1. bare Cu(111) surface, reaction Si2Cl6 → Si(SiCl3)Cl2* + Cl* at a full inhibitor layer of aniline (bound by aniline → C6H6N* + ½ H2; 5.4 per nm²), less one molecule per cell,, 1.48 nm² periodic slab model: optB88-vdW//r2SCAN+rVV10 (remark: not checked against measurements) E_TS − E(separated reactants) 1.31 eV, activation barrier relative to the adsorbed state 1.82 eV, shift of the transition-state energy by the inhibitor, inhibited less uninhibited surface, each at its best site 1.17 eV, reaction energy from the separated reactants to the adsorbed products -0.58 eV
2. bare Ru(0001), reaction [C6H15O3Si]* + HfCp2Me2 → Me* + [C6H15O3Si]Hf(C5H5)2Me* (HfCp2Me2 = bis(cyclopentadienyl)dimethylhafnium) at a full inhibitor layer of trimethoxy(propyl)silane (bound by Si(nPr)(OMe)3 → SiC6H15O3* + ½ H2; 1.9 per nm²), 1.57 nm² cell: rev-vdW-DF2//r2SCAN+rVV10 (remark: not checked against measurements; an unconfirmed saddle) E_TS − E(separated reactants) 0.87 eV, activation barrier relative to the adsorbed state 1.44 eV